Computed values

Within PBEsol, the (001) facet of potassium ruthenium bromide K2RuBr6 (space group C2/m) (11.8 Å thick film) is found to have a surface formation energy of 0.08 J/m2. The (100) facet of LaRhSn2 intermetallic (space group Cmcm) (11.3 Å thick film) was studied in SevenNet-l3i5 (machine-learned potential), where its surface formation energy equals 0.75 J/m2. Within HSE06, the (100) surface of Ca2CuFeO3S (space group P4/nmm) (7.5 Å film) (remark: doubtful: it includes the strain energy of another functional's geometry) is found to have a surface formation energy of 0.74 J/m2. The (11-20) facet of barium strontium palladium phosphide BaSrPd2P2 (space group P-3m1) (8.3 Å thick film) was studied in MACE-MPA-0 (machine-learned potential), where its surface formation energy equals 0.89 J/m2. Within HSEsol, the (010) surface of Ag2ClBr (space group Fmm2) (17.7 Å film) (remark: doubtful: it includes the strain energy of another functional's geometry) is found to have a surface formation energy of 0.09 J/m2. Within PBEsol, the (101) surface of Cu2PSe4 (space group I-42m) (9.7 Å film) is found to have a surface formation energy of 0.30 J/m2. The (110) surface of Sr2GeO4 (space group P21/m) (7.9 Å film) was studied in BEEF-vdW (remark: doubtful: it includes the strain energy of another functional's geometry), where its surface formation energy equals 0.91 J/m2. The (010) facet of chromium gallium antimonide CrGa2Sb2 (space group Ibam) (11.7 Å thick film) was studied in PBEsol, where its surface formation energy equals 0.46 J/m2. The (110) facet of Co2ZnAl3 intermetallic (space group P4/mmm) (8.1 Å thick film) was studied in HSE06 (remark: doubtful: it includes the strain energy of another functional's geometry), where its surface formation energy equals 1.32 J/m2. Within HISS, the (110) surface of Ti5Rh4Pt (space group P4/mmm) (8.2 Å film) (remark: doubtful: it includes the strain energy of another functional's geometry) is found to have a surface formation energy of 2.15 J/m2. The (110) surface of Zr3Ag5 (space group P4/mmm) (11.8 Å film) was studied in PET-MAD-S 1.6 (machine-learned potential), where its surface formation energy equals 1.28 J/m2. The (101) facet of YNi2Cu4 intermetallic (space group I4/mmm) (3.8 Å thick film) was studied in mBEEF (remark: doubtful: it includes the strain energy of another functional's geometry), where its surface formation energy equals 1.63 J/m2.